Compound	System	Method	Remark	Result
AlN:Ca,Ti (8.33 and 8.33 cat%, respectively), layered hexagonal structure with the layers fixed flat	in-plane cell vectors of the wurtzite phase's (0001) plane scaled by +3% biaxial strain, one special quasi-random Al40Ca4Ti4N48 cell	r²SCAN+rVV10	-	mean net Bader charge of Al 2.52 e; mean net Bader charge of Ca 1.36 e; mean net Bader charge of Ti 2.06 e; mean net Bader charge of N -2.38 e
tetragonal (P42/nmc) Hf0.5Zr0.5O2 with Al on 3.12% of the cation sites and P on 3.12% of the cation sites	stress-free, one quasi-random Hf15Zr15AlPO64 cell	r²SCAN+rVV10	the tetragonal cell is distorted, and is tetragonal only on average	mean net Bader charge of Al 2.59 e; mean net Bader charge of Hf 2.73 e; mean net Bader charge of Zr 2.70 e; mean net Bader charge of P 3.87 e; mean net Bader charge of O -1.38 e
zb AlN with 2.08% anion substitution by As	unstrained Al48N47As supercell	r²SCAN+rVV10	-	mean net Bader charge of Al 2.49 e; mean net Bader charge of N -2.49 e; mean net Bader charge of As -2.29 e